Calculated properties

| Formula | Space group | System | Functional | Work function φ [eV] |
|---|---|---|---|---|
| CaCu2Al | P63/mmc | (10-10) surface, 10.9 Å film | DFT-HSE06 | 3.19 |
| Ru2IrO6 | - | (0001) film, about 8 Å thick ({111} on the underlying cubic axes), with S for the outermost O | DFT-r2SCAN | 5.20 |
| Hf2Ru | P4/mmm | (110) surface, 4.5 Å film | DFT-r2SCAN | 3.89 |
| FeCo5Pd2 | P3m1 | (11-20) surface, 5.1 Å film | DFT-r2SCAN | 4.58 |